formula  space group  case  functional  remark  result
Ta2C (tantalum hemicarbide)  #166  (11-20) surface plane, 6.2 Å thick  GGA-PBE  -  density of states within about 0.2 eV of the Fermi level 0.873 states/eV per atom
intermetallic VPtNi  #44  (100) surface plane, 6.6 Å thick  GGA-PBEsol  -  density of states within about 0.2 eV of the Fermi level 1.181 states/eV per atom
intermetallic NbGa3  #139  (100) surface plane, 3.8 Å thick  GGA-PBE  -  density of states within about 0.2 eV of the Fermi level 0.841 states/eV per atom
CaHfIrZn  F-43m  -  RPBE  -  density of states within about 0.2 eV of the Fermi level 0.548 states/eV per atom; mean Fermi velocity 5.451 10⁵ m/s
Pd4S (tetrapalladium sulfide)  #114  -  r²SCAN  -  density of states within about 0.2 eV of the Fermi level 0.507 states/eV per atom
fcc lanthanum  -  (001) surface plane, 12.8 Å thick  GGA-PBEsol  doubtful  density of states within about 0.2 eV of the Fermi level 1.445 states/eV per atom
intermetallic WMo2  #69  (010) surface plane, 6.7 Å thick  GGA-PBEsol  -  density of states within about 0.2 eV of the Fermi level 0.901 states/eV per atom
Pd2GeSi  Pmn21  (100) surface, 7.0 Å film  GGA-PBE  -  density of states within about 0.2 eV of the Fermi level 0.354 states/eV per atom
FeB-type hafnium monosilicide  -  (100) surface plane, 6.9 Å thick  GGA-PBE  -  density of states within about 0.2 eV of the Fermi level 0.488 states/eV per atom
face-centered cubic silver  -  (111) surface plane, 9.4 Å thick  SCC-DFTB (tight binding)  -  density of states within about 0.2 eV of the Fermi level 0.361 states/eV per atom
intermetallic CoPtAl2  #26  (010) surface plane, 20.6 Å thick  GGA-PBEsol  -  density of states within about 0.2 eV of the Fermi level 0.686 states/eV per atom
lanthanum copper silicide (LaCu2Si2)  #139  (100) surface plane, 6.2 Å thick  GGA-PBEsol  -  density of states within about 0.2 eV of the Fermi level 0.542 states/eV per atom